Computed values

alpha-quartz SiO$_{2}$, aluminum–copper complex (Al$_{\mathrm{Si}}$–Cu$_{\mathrm{i}}$), charge -1, spin 1/2, about C2 symmetry, nucleus: O with 1 Si at 1.60 Å, 1 Al at 1.75 Å and 1 Cu at 2.07 Å, 2.07 Å from the atom with the most spin, mean of 2 alike
functional: r2SCAN on HSE06 geometries
remark: this charge is never the stable one; in a test radical the isotropic part was over 25% off the all-electron value
isotropic hyperfine parameter a for ¹⁷O: -20.8 MHz
anisotropic ¹⁷O hyperfine coupling constant b (A∥ = a + 2b): -2.39 MHz

o-HfO$_{2}$ [Pca2$_{1}$, no. 29], substitutional carbon on the oxygen site (C$_{\mathrm{O}}$), charge -1, spin 1/2, on the O site with 4 Hf at a mean 2.18 Å, about C1 symmetry, nucleus: O with 4 Hf at 2.14 to 2.25 Å, 2.52 Å from the atom with the most spin
functional: HSE
remark: the electron may be partly the host's own
isotropic hyperfine parameter a for ¹⁷O: -29.5 MHz
anisotropic ¹⁷O hyperfine coupling constant b (A∥ = a + 2b): -9.70 MHz
nuclear quadrupole coupling constant of ¹⁷O: 1.05 MHz
asymmetry parameter η: 0.73
Voronoi spin population of the atom: 0.063 electrons
spin-up minus spin-down s occupation in the atom's PAW sphere: 0.004 electrons